Simulation summary

Compound; Symmetry; System; Method; E_strain [meV per atom]; Average in-plane stress (tensile positive) [GPa]
orthorhombic Ca2SeSO6; Pmn21; biaxial ε_∥ = +1.2%, (001) plane; PBE; 0.687; 0.716